Simulation summary

We ran AM05 on Co5PtNi2 [#139] and found that its density of states within about 0.2 eV of the Fermi energy is 1.136 states/eV per atom, its spin polarization near the Fermi level is -72.38 % and its largest atomic spin magnetic moment is 1.682 μB.
We ran DFT-PBEsol on CuAuSn [#139] (+2.4% strain applied along the [100] axis) and found that its density of states within about 0.2 eV of the Fermi energy is 0.296 states/eV per atom, its E(ε) − E(0) is 2.525 meV atom⁻¹ and its σ (uniaxial, tension positive) is 1.910 GPa.
When HfSTe [Aem2] is calculated with DFT-HSE06, the computed band-gap energy is 0.30 eV.
When Al3B4N7 [R3m] (+1% uniaxial strain along [11-20], other dimensions held) is calculated with DFT-r2SCAN, the mean nearest-neighbor separation is 1.618 angstrom, the smallest first-neighbour distance of boron is 1.520 angstrom and the maximum first-shell bond length around boron is 1.725 angstrom.
We ran HSE06+D3 on hexagonal mercury monoxide ((10-10) biaxial strain, ε = -0.75%) and found that its computed minimum direct band gap is 2.777 eV, its E(ε) − E(0) is 0.467 meV atom⁻¹ and its average in-plane normal stress (+ tensile, − compressive) is -0.419 GPa.
When dicobalt silicide (Co2Si) [#194] is calculated with DFT-r2SCAN, the density of states within about 0.2 eV of the Fermi energy is 0.742 states/eV per atom.
When Li2GeSe3 [Cm] is calculated with DFT-PBEsol, the formation energy per atom is -0.65 eV/atom.
When Co2N [Pnnm] is calculated with MS0 (remark: doubtful: it relaxed to a cell whose proportions differ from the given one's by over 8%), the density of states within about 0.4 eV of the Fermi energy is 0.718 states/eV per atom.
When W2CoPtSi2 [#166] is calculated with MS-PBEl (remark: doubtful: it includes the strain energy of another functional's geometry), the formation energy per atom is 0.32 eV/atom.
When YIr2P2 [#129] is calculated with SCAN (remark: doubtful: it includes the strain energy of another functional's geometry), the formation energy per atom is -1.12 eV/atom.
We ran PBEsol+DMFT on Hf4NbN4 [#87] and found that its long-time d-shell moment in the paramagnet (maximum over sites) is 0.132 μB, its largest unscreened (instantaneous) d-shell local moment is 1.665 μB and its quasiparticle mass enhancement is 1.051.
When double perovskite La2FeCoO6 [#148] is calculated with HSE06+BSE (remark: doubtful), the binding energy of the first direct exciton is 0.683 eV.